DFT results

ordered Hf0.25Zr0.75Se2 (P-3m1, no. 164) was studied in PBE+D3(BJ) (remark: doubtful: the gap is so narrow that the bands may be crossed or inverted), where its calculated bandgap energy equals 0.06 eV.